Calculated properties

When the (11-20) surface of VCo2NiSi5 (P3m1) (7.5 Å film) is calculated with r2SCAN, the mean distance to the nearest neighbour is 2.284 Å, the distance between the film's outermost nuclei is 5.809 Å and the shortest distance between two atoms is 2.251 Å. When the (10-10) surface plane of MgNi4Ga3 (#166) (5.9 Å thick film) is calculated with r2SCAN, the mean distance to the nearest neighbour is 2.396 Å, the distance between the film's outermost nuclei is 5.378 Å and the shortest distance between two atoms is 2.250 Å. We ran PBEsol on the (0001) surface plane of tin ditelluride (#164) (22.8 Å thick film) and found that its mean distance to the nearest neighbour is 3.011 Å, its distance between the film's outermost nuclei is 20.33 Å and its shortest distance between two atoms is 2.972 Å. We ran HSE06 on the (100) surface plane of yttrium indium oxide (#62) (5.8 Å thick film) and found that its mean distance to the nearest neighbour is 2.082 Å, its distance between the film's outermost nuclei is 4.621 Å and its shortest distance between two atoms is 2.052 Å. We ran r2SCAN+D3(BJ) on a sheet of Nb2WS5Se (Cm) (2 layers) and found that its mean distance to the nearest neighbour is 2.438 Å, its height between the outermost atoms is 9.407 Å and its mean spacing of the layers is 6.141 Å. When the (001) surface of ScNi4As2 (P42/mnm) (5.6 Å film) is calculated with r2SCAN, the mean distance to the nearest neighbour is 2.359 Å, the distance between the film's outermost nuclei is 4.016 Å and the shortest distance between two atoms is 2.260 Å. We ran r2SCAN on the (101) surface plane of MgSc3Au2 (#123) (13.0 Å thick film) and found that its mean distance to the nearest neighbour is 2.829 Å, its distance between the film's outermost nuclei is 11.48 Å and its shortest distance between two atoms is 2.721 Å. When the (110) surface of WPt5Zn4 (P4/mmm) (3.9 Å film) is calculated with r2SCAN, the mean distance to the nearest neighbour is 2.640 Å, the distance between the film's outermost nuclei is 2.163 Å and the shortest distance between two atoms is 2.547 Å. When the (100) surface plane of Zn2Ge3O8 (#12) (4.8 Å thick film) is calculated with HSE06, the mean distance to the nearest neighbour is 1.871 Å, the distance between the film's outermost nuclei is 3.016 Å and the shortest distance between two atoms is 1.862 Å. We ran r2SCAN on the (110) surface of Cd2OSe (Cmc21) (10.8 Å film) and found that its mean distance to the nearest neighbour is 2.239 Å, its distance between the film's outermost nuclei is 10.04 Å and its shortest distance between two atoms is 2.032 Å. We ran r2SCAN on the (11-20) surface of PdPt2NiGe2 (P3m1) (6.0 Å film) and found that its mean distance to the nearest neighbour is 2.407 Å, its distance between the film's outermost nuclei is 4.102 Å and its shortest distance between two atoms is 2.320 Å. We ran PBEsol on the (100) surface plane of Co2Pt2Ni3 (#12) (8.0 Å thick film) and found that its mean distance to the nearest neighbour is 2.472 Å, its distance between the film's outermost nuclei is 7.085 Å and its shortest distance between two atoms is 2.445 Å. We ran r2SCAN+D3(BJ) on a two-dimensional crystal of Sc4C2F3 (#164) (2-layer) and found that its mean distance to the nearest neighbour is 2.229 Å, its height between the outermost atoms is 22.72 Å and its mean spacing of the layers is 12.47 Å. When the (11-20) surface of Sr2AsCl (R-3m) (8.9 Å film) is calculated with HSE06, the mean distance to the nearest neighbour is 2.967 Å, the distance between the film's outermost nuclei is 6.999 Å and the shortest distance between two atoms is 2.948 Å. When the (001) surface plane of PbAl2TiO6 (#15) (11.1 Å thick film) is calculated with HSE06, the mean distance to the nearest neighbour is 1.850 Å, the distance between the film's outermost nuclei is 9.655 Å and the shortest distance between two atoms is 1.724 Å. We ran PBEsol on the (110) surface plane of MnFeNiGa (#216) (8.0 Å thick film) (remark: doubtful) and found that its mean distance to the nearest neighbour is 2.392 Å, its distance between the film's outermost nuclei is 6.341 Å and its shortest distance between two atoms is 2.333 Å.